Al₂Co (P4/mmm) was studied in SCAN, where its density of states within about 0.4 eV of the Fermi level equals 0.409 states/eV per atom. Within revTPSS, ordered Sn₁.₅Ge₀.₅C (P6₃mc) (-1.5% biaxial strain in the (0001) plane) is found to have a density of states within about 0.4 eV of the Fermi level of 0.283 states/eV per atom, an energy relative to the unstrained cell of 4.285 meV/atom and a mean in-plane stress, positive in tension of -1.534 GPa.